Calculations on the ligand transfer Cl* + BBr3 → Br* + BClBr2, which hands Br to a top Ni atom (originally bonded to 5 Cl) on NiCl2 surface with (10-14) orientation (periodic surface cell, 1.44 nm² in area) with r²SCAN+rVV10 (remark: the saddle may be that of another motion) yield a Bader atomic charge of the reacting nickel atom in the transition-state structure of 1.03 e, a Bader atomic charge of the reacting chlorine atom in the transition-state structure of -0.70 e, a Bader atomic charge of the reacting boron atom in the transition-state structure of 1.86 e and a Bader atomic charge of the reacting bromine atom in the transition-state structure of -0.54 e.
With r²SCAN+rVV10, we obtain for the reaction O-Ni(C5H5)* + H2S → O-Ni(SH)* + CpH (co-reactant's ligand exchange; following O-H* + NiCp2 → O-Ni(C5H5)* + CpH; the grafted Ni is bonded to one O of the surface) on α-cristobalite SiO2(101) with 4.9 single Si-OH groups per nm² (slab model with a 1.63 nm² lateral cell) a qB(reacting Ni, TS) of 0.85 e, a qB(reacting S, TS) of -0.35 e and a qB(reacting H, TS) of 0.02 e.